Simulation summary

We ran BEEF-vdW on ordered NaIn$_{0.5}$Ga$_{0.5}$Se$_{2}$ (100) in No. 82 (t$_{film}$ = 13.4 Å) and found that its VBM depth below vacuum is 5.73 eV.

When the (100) surface of Ruddlesden-Popper Sr2TiO4 in I4/mmm (9.7 Å film) is calculated with HISS, the VBM depth below vacuum is 5.31 eV.

When a sheet of Sn2InSbTe5 in P21 (2 layers) is calculated with optPBE-vdW, the VBM depth below vacuum is 4.63 eV.

We ran HSEsol on Pd$_{3}$Se$_{4}$Tl$_{2}$ (001) in No. 69 (t$_{film}$ = 12.0 Å) and found that its VBM depth below vacuum is 5.08 eV.

We ran HSEsol on ordered In$_{0.25}$Al$_{0.75}$As$_{0.25}$Sb$_{0.75}$ (010) in No. 8 (t$_{film}$ = 8.7 Å) and found that its VBM depth below vacuum is 5.36 eV.

We ran r²SCAN on a 2D sheet of H$_{2}$O$_{6}$P$_{2}$Zr in No. 147 (number of layers: 1) and found that its VBM depth below vacuum is 7.18 eV.

When IKO$_{6}$Pt (11$\bar{2}$0) in No. 149 (t$_{film}$ = 5.2 Å) is calculated with r²SCAN, the VBM depth below vacuum is 6.26 eV.

When Ge$_{2}$SiSn$_{3}$ (100) in No. 119 (8.6-Å-thick slab passivated with hydrogen) is calculated with HSEsol, the VBM depth below vacuum is 4.83 eV.

When a thin film exposing the (010) face of Ga$_{2}$HgSe$_{2}$ (thickness ≈ 9 Å, indexed as {11-20} in the underlying hexagonal cell) is calculated with WC, the VBM depth below vacuum is 4.98 eV.

When Al$_{2}$In$_{3}$N$_{2}$P$_{3}$ (11$\bar{2}$0) in No. 160 (t$_{film}$ = 3.8 Å) is calculated with PBEsol, the VBM depth below vacuum is 5.62 eV.

We ran LAK on ordered PbS$_{0.5}$Se$_{0.5}$ (110) in No. 141 (t$_{film}$ = 8.5 Å) and found that its VBM depth below vacuum is 4.77 eV.

When Cs$_{2}$Ge$_{2}$Hg$_{3}$S$_{8}$ (001) in No. 2 (t$_{film}$ = 8.5 Å) is calculated with HSEsol, the VBM depth below vacuum is 6.41 eV.

We ran LDA on TlSe-type InTe$_{2}$Tl (101) in No. 140 (t$_{film}$ = 5.4 Å) and found that its VBM depth below vacuum is 5.06 eV.

We ran HSE06+D3 on a 2D sheet of ordered WS$_{1.5}$Se$_{0.5}$ in No. 7 (2-layer-thick film) (remark: doubtful) and found that its VBM depth below vacuum is 5.22 eV.

When a thin film exposing the (100) face of Cd$_{2}$HgTe$_{3}$ (~14 Å thick ({11-20} of the parent hexagonal lattice), outermost Te replaced by S) is calculated with r²SCAN, the VBM depth below vacuum is 5.63 eV.

We ran rev-vdW-DF2 on IrP$_{2}$ (010) in No. 14 (t$_{film}$ = 5.8 Å) and found that its VBM depth below vacuum is 5.53 eV.